DFT results

La₄MgIn₃ (I4/mmm, tetragonal)
functional: DFT (r2SCAN)
mean interband ε″ (800–2500 nm): 35

Ba3UHf2O9 (P-3m1)
functional: r²SCAN+U shifted to the HSE06 gap
refractive index n (λ → ∞): 2.06
ion-clamped dielectric constant: 4.22
refractive index n (λ = 589 nm): 2.15
static electronic birefringence: 0.008
birefringence at a wavelength of 589 nm: 0.060
direct absorption onset at α = 1 μm⁻¹: 2.21 eV

Co2Al3 (I4/mmm)
functional: DFT (r2SCAN)
electron occupation of the 3d subshell per cobalt atom: 8.0
cobalt 3d band centre (filled states only, Fermi level at zero): -2.16 eV
electron occupation of the 3p subshell per aluminum atom: 2.3
aluminum 3p band centre (filled states only, Fermi level at zero): -4.49 eV

La6NiBi2 (P-62m)
functional: r²SCAN+rVV10
PDOS(EF) of lanthanum 5d orbitals per eV per atom of La: 0.86
PDOS(EF) of lanthanum 4f orbitals per eV per atom of La: 0.085
PDOS(EF) of nickel 3d orbitals per eV per atom of Ni: 0.26
PDOS(EF) of bismuth 6s orbitals per eV per atom of Bi: 0.014
PDOS(EF) of bismuth 6p orbitals per eV per atom of Bi: 0.11

Sc₂VC₂ (C2/c, monoclinic)
functional: DFT (r2SCAN)
reflectance dip wavelength: 630 nm
reflectivity at the dip: 33 %

Ba₃YAl₈ (R3m, rhombohedral)
functional: DFT (r2SCAN)
width of the photon-energy range with hyperbolic dispersion: 0.00 eV
mean interband ε″ (800–2500 nm): 43

Y3IrGa3Ge2 (P-62m)
functional: DFT (r2SCAN)
zz component of the Ge electric-field-gradient tensor in its principal axis system: -11.6 ×10²¹ V/m²
EFG asymmetry parameter η at the Ge site: 0.00
Ge quadrupolar coupling constant CQ (absolute value): 55.1 MHz
highest ν_NQR(Ge): 9.19 MHz

LiAcSiO4 (Pnma)
functional: DFT (r2SCAN)
cell volume per atom: 13.1 Å3/atom

K₂Li₂SnTe₄ (Fmm2, orthorhombic)
functional: r²SCAN+rVV10
energy separation between the two highest valence bands: 0.10 eV

KCaAlTe₃ (Cmcm, orthorhombic)
functional: hybrid DFT (HSE06)
calculated bandgap: 1.98 eV

Zr₃Ni₂AuAl₃ (P6̄2m, hexagonal)
functional: DFT (r2SCAN)
electron occupation of the 3p subshell per aluminum atom: 2.5
aluminum 3p band centre (filled states only, Fermi level at zero): -3.06 eV

Ca₃MgAu₄ (P4/mmm, tetragonal)
functional: DFT (r2SCAN)
(ρλ)_max (worst transport axis): 11.4 ×10⁻¹⁶ Ω m²